Calculated properties

Within G0W0@r²SCAN, spinel Y2CdTe4 (space group Fd-3m) (start: r²SCAN) is found to have a smallest direct quasiparticle gap from G0W0 on top of r2SCAN of 1.12 eV and a direct QP gap minus fundamental QP gap (G_0W_0 from r2SCAN) of 0.00 eV.

Within r²SCAN+rVV10, CsLiO (space group P2₁/m) is found to have a magnetization M of 0.00 μ_B/atom.